Computed values

* gallium(III) nitride, As(N)–Ca(Ga), charge 0, spin 1/2, about C3v symmetry, nucleus: Ga with 4 N at 1.94 to 1.95 Å, 4.52 Å from the atom with the most spin, mean of 6 alike: r²SCAN on HSE06 geometries e²qQ/h for ⁶⁹Ga 3.24 MHz, net unpaired spin inside the atomic Voronoi polyhedron 0.002 electrons